Simulation summary

silicon (110) terminated by hydrogen on each top silicon atom, then given 9.6 more hydrogen atoms per nm², recoil ejection of H from the surface, topmost H, bonded to 1 surface Si atom, initial velocity along the outward normal, 1.25 nm² supercell, T = 0 K
functional: r2SCAN molecular dynamics
remark: this method missed its lab check on differences between elements' cohesive energies; from the kinematics of one elastic head-on hit from behind, so not a sputtering threshold
lowest helium-ion bombardment energy capable of producing the threshold recoil: 5.96 eV
lowest neon-ion bombardment energy capable of producing the threshold recoil: 21.1 eV
lowest argon-ion bombardment energy capable of producing the threshold recoil: 39.9 eV
lowest krypton-ion bombardment energy capable of producing the threshold recoil: 81.5 eV
lowest xenon-ion bombardment energy capable of producing the threshold recoil: 127 eV
threshold incident electron energy Eth for knock-on ejection: 1.76 keV

pristine Al(110) after an uptake of 2.2 F atoms nm⁻², recoil ejection of F from the surface, topmost F, bonded to 1 surface Al atom, initial velocity along the outward normal, 0.90 nm² supercell, T = 0 K
functional: r2SCAN molecular dynamics
remark: this method missed its lab check on differences between elements' cohesive energies; from the kinematics of one elastic head-on hit from behind, so not a sputtering threshold
lowest helium-ion bombardment energy capable of producing the threshold recoil: 11.6 eV
lowest neon-ion bombardment energy capable of producing the threshold recoil: 6.65 eV
lowest argon-ion bombardment energy capable of producing the threshold recoil: 7.61 eV
lowest krypton-ion bombardment energy capable of producing the threshold recoil: 11.0 eV
lowest xenon-ion bombardment energy capable of producing the threshold recoil: 15.0 eV
threshold incident electron energy Eth for knock-on ejection: 54.6 keV

fluorinated (-111) surface of monoclinic HfO2 with 18.3 fluorine atoms per square nanometer, recoil ejection of F from the surface, F recoil at polar 25° from the outward normal, random open azimuth, F outermost with 1 F-Hf bond to the surface, 1.31 nm² slab cell, 0 K
functional: r2SCAN molecular dynamics
remark: not checked against measurements; from the kinematics of one elastic head-on hit from behind, so not a sputtering threshold
lowest helium-ion bombardment energy capable of producing the threshold recoil: 13.8 eV
lowest neon-ion bombardment energy capable of producing the threshold recoil: 7.95 eV
lowest argon-ion bombardment energy capable of producing the threshold recoil: 9.09 eV
lowest krypton-ion bombardment energy capable of producing the threshold recoil: 13.2 eV
lowest xenon-ion bombardment energy capable of producing the threshold recoil: 18.0 eV
threshold incident electron energy Eth for knock-on ejection: 64.7 keV